Calculated properties

Crystal, System, Theory, Remark, Result
interstitial-type O defect near the boundary of non-crystalline Al2O3 on non-crystalline InGa3Zn2O8, "0.9 Å into the amorphous InGa3Zn2O8 from interface 2, bonded to 1 Al + 1 Ga + 1 O at charge +2, bonded to 1 Ga + 1 In + 1 Zn at charge -2", hybrid DFT (HSE06), one site in one model; the glass itself may hold the carrier; this method missed its lab check, defect level (+2/0) above EV of a-InGa3Zn2O8 0.80 eV; CTL (+2/0) depth below the a-InGa3Zn2O8 CBM 2.06 eV; defect level (+2/0) above EV of a-Al2O3 0.42 eV; CTL (+2/0) depth below the a-Al2O3 CBM 5.01 eV
W_Ga with added H near the a-HfO2/a-InGa3Zn2O8 interface, 1.5 Å into the a-InGa3Zn2O8 from interface 1, HISS, one site in one model; a metastable level in HSE06; the glass itself may hold the carrier; includes a wider rearrangement of the stack; the same calculation in HSE06 missed its lab check, defect level (+2/+1) above EV of a-InGa3Zn2O8 3.75 eV